Calculated properties

crystal, symmetry, case, method, result
CCTO (Ti4Cu3CaO12), -, -, DFT-r2SCAN, formation energy -2.6 eV/atom
Zr2TiC2, C2/m, (10-1) surface, DFT-r2SCAN, surface energy 1.9 J/m2
NiPbF6, "R-3, no. 148", -, r2SCAN+U, density 5.87 g/cm³; energy above competing phases -26 meV/atom
zincblende BiIn, -, -, r2SCAN+rVV10, relative energy of the rock-salt form 60 meV per atom